{"formula": "gaseous V(iPr)Cl3", "case": "name: trichloro(isopropyl)vanadium", "xc": "ωB97X-D3(BJ)", "largest Cl-V-Cl angle [degrees]": 116}